DFT results

Mo3VS6Se2 (Cm), neutral missing S atom (site 6 of 6), 24-site supercell by rVV10 => DOS within ~0.4 eV of EF 0.337 states/eV per atom, degree of spin polarisation around EF 0.73 %, total spin moment per cell 0.572 Bohr magnetons, maximum site-projected spin moment 0.295 Bohr magnetons
BaTiSe3 (P3m1), (11-20) surface plane, 9.0 Å thick film by DFT-PBEsol => CBM depth below vacuum 3.16 eV
Pd6B (C2/c), neutral H interstitial, 42-atom cell, B-rich growth conditions by DFT-PBEsol => formation energy -0.31 eV
MoPt5, (010) film, about 12 Å thick, with Ir for the outermost Pt by DFT-HSE06 => DOS within ~0.2 eV of EF 0.625 states/eV per atom
Cr4AlGeC2 (P-6m2) by SevenNet-l3i5 (machine-learned potential) => ΔHf -0.22 eV atom⁻¹
Zn8AgSe9 (P1), near pair by rMS-RPBEl (remark: doubtful: it includes the strain energy of another functional's geometry) => pair interaction energy (negative = attractive) -0.228 eV
LaCu2Zn4 (I4/mmm) by optB88-vdW => DOS within ~0.4 eV of EF 0.314 states/eV per atom
Ag2TlAsS4 (I222), (010) surface plane, 10.1 Å thick film by HISS => IP 6.22 eV
Zn3N2 (Ia-3) by r2SCAN50 => theoretical maximum gap around the Fermi energy 3.793 eV, theoretical energy gap between occupied and unoccupied states 3.793 eV [measured: Zn3N2 (anti-bixbyite, Ia-3): optical gap = 1.49 eV (direct; sputtered polycrystalline film with about 5 at.% oxygen, Tauc plot)]
KCuS (P63/mmc) by DFT-r2SCAN => theoretical maximum gap around the Fermi energy 0.850 eV, theoretical energy gap between occupied and unoccupied states 0.850 eV
TiRuSi (Pnma) by MS0 => DOS within ~0.4 eV of EF 0.384 states/eV per atom
Sc2S3 (Fddd), Pt substituting for Sc (site 1 of 2), 1 in 16 by DFT-HSE06 => cell length a 7.424 Å, b-axis lattice constant 10.37 Å, lattice parameter c 22.03 Å, doped-site bond distance d_avg, averaged over the 6 nearest neighbours 2.498 Å, ΔV_atom/V_atom -0.623 %
Fr2NiH2F2 (Fmmm) by DFT-HSE06 => conduction-band effective mass 0.98 m0
PH4I (P4/nmm), sheet, 3 layers by HSE06+D3 => cleaving energy 0.75 J/m^2
In3GaP3Sb (Amm2), neutral Ga interstitial, 32-atom cell, from the pure elements by DFT-r2SCAN => formation energy 2.66 eV
Cu8Ti2Pt (C2/m) by PET-OMat-S (machine-learned potential) => mean atomic volume 13.0 Å3/atom
BaYMn4P4 (P4/mmm), Sb substituting for P (4-fold site), 1 in 16 by DFT-PBEsol => ΔE_sub 1.77 eV
SmOF (Pnma), (001) surface, 10.2 Å film by DFT-PBEsol => net magnetic moment μ 1.67 μB per atom
LiSbO3 (R-3c), (11-20) surface, 7.8 Å film by MGGAC => IP 7.92 eV
Ru2Al3 (I4/mmm), (101) surface plane, 12.0 Å thick film by DFT (LDA) (remark: doubtful: it includes the strain energy of another functional's geometry) => E_surf 2.88 J/m^2
Ag2HgGeS2Se2 (C2) by DFT-HSE06 => theoretical maximum gap around the Fermi energy 0.899 eV, theoretical energy gap between occupied and unoccupied states 0.899 eV
low-pressure Mg3BN3, As substitutional on Mg (4-fold site), substituted fraction x = 1/18 by DFT-r2SCAN => cell length a 3.601 Å, lattice parameter c 15.75 Å, doped-site bond distance d_avg, averaged over the 4 nearest neighbours 2.366 Å, ΔV_atom/V_atom 2.104 %
Zn8S4Se3Te (Pmm2), neutral Zn vacancy (site 4 of 5), 32-atom cell by DFT-r2SCAN => average outward relaxation of the first-neighbor shell around the defect -0.098 Å, displacement d_max of the most displaced host atom 0.213 Å
La6NiSn2 (Fm-3m), (111) surface plane, 11.7 Å thick film by SG4 => DOS within ~0.2 eV of EF 1.414 states/eV per atom
trigonal K2SiH6 by HISS => theoretical electronic band gap 3.23 eV
VTi3C3N (R3m) by PET-OMAD-S (machine-learned potential) => single-crystal elastic constant C44 198.2 GPa, Hill-averaged Poisson ratio 0.227, aggregate compressional wave velocity VP 9.556 km s⁻¹, transverse wave speed cT in a polycrystalline solid 5.683 km s⁻¹, θD from elastic constants 887.3 K
C14 MgIr2, (10-10) surface plane, 8.9 Å thick film by DFT-r2SCAN => vacuum work function 4.13 eV
Mg4GaSn5 (P4/mmm) by PET-OMat-S (machine-learned potential) => mean atomic volume 24.1 Å3/atom
YAuSi (Cmc21) by DFT-PBEsol => θD from elastic constants 280.0 K
D0c Pt3Al, Ta substitutional on Al, substituted fraction x = 1/8 by DFT-r2SCAN => DOS within ~0.4 eV of EF 0.487 states/eV per atom
BaIn4Ge2 (P42/mnm) by DFT-HSE06 (remark: doubtful: it includes the strain energy of another functional's geometry) => ΔHf -0.19 eV atom⁻¹
NbSn2Se6 (C2/m) by r2SCAN+D3(BJ)-ATM => DOS within ~0.4 eV of EF 0.278 states/eV per atom